r2SCAN run on IrNiGeSi in Pmc21, +2.4% uniaxial strain along [001] finished: maximum first-shell bond length around germanium = 2.783 Å, mean ε_trans = -0.993 %
PBEsol run on Si3GeSn2 in Imm2, orthorhombic, +1.5% equibiaxial strain in (001) finished: maximum first-shell bond length around germanium = 2.620 Å, ε⊥ (normal to the (001) plane) = -1.333 %